Calculated properties

Formula & Symmetry & System & Theory & ΔEc relative to GaAs (HSE06) [eV] & HSE06 hole injection barrier from GaAs [eV] & HSE06 min(CBO, VBO) vs. GaAs [eV] \\
\hline
(01-15)-oriented Na2SnCl6 surface & No. 148 & against: GaAs & band alignment (HSE06, as a correction to r2SCAN+rVV10) & -0.18 & 3.21 & -0.18 \\